[r2SCAN meta-GGA] La5CSe4 (space group I4), neutral La interstitial, 40-atom cell: largest shift of a host atom = 0.948 Å
[r2SCAN meta-GGA] orthorhombic In3AlN4 (space group Amm2, orthorhombic), neutral O interstitial, supercell of 32 atoms: largest shift of a host atom = 0.715 Å
[r2SCAN meta-GGA] tetragonal Mg5LaY2 (space group I4/mmm, tetragonal), neutral B interstitial, supercell of 40 atoms: largest shift of a host atom = 0.294 Å
[r2SCAN meta-GGA] Sc2Pd2Ga (space group Immm), neutral Ga interstitial, 30-atom cell: largest shift of a host atom = 2.697 Å